PBEsol ΔSCF on r²SCAN+rVV10 geometries predicts that a surface Ni atom (bonded to 6 Si, and to Ti of the adsorbate; 1.2 Å below the adsorbate-free surface's top heavy atom; one of 2 alike) beside reacted TiCl4 (split into Cl3Ti (on Ni and Si) and Cl (on Si)) on bare (010) surface of NiSi (space group Pnma, b < a and b < c) (coverage 0.89 per nm²) (remark: its lab check passed, but had no case like this; the thin slab distorts; the surface is metastable, as it has a lower form; other products may be lower) has a core-level Ni 2p3/2 binding-energy shift (relative to the substrate's own line) of -0.48 eV.